HSE03 predicts that Ag2ZnGa (I-4m2) has a density of states N(E) averaged over approximately EF ± 0.2 eV of 0.259 states/eV per atom and an average electron speed at the Fermi level of 9.816 10⁵ m/s.